DFT results

r2SCAN+SOC predicts that the (010) surface of Y5HfP6 (C2/m) (5.9 Å film) has a DOS within ~0.2 eV of E<sub>F</sub> of 0.339 states/eV per atom. DFT (PBEsol) gives the (110) face of AgSc<sub>3</sub>Mg<sub>4</sub> (No. 123) (7.4 Å thick film) a DOS within ~0.2 eV of E<sub>F</sub> of 1.187 states/eV per atom.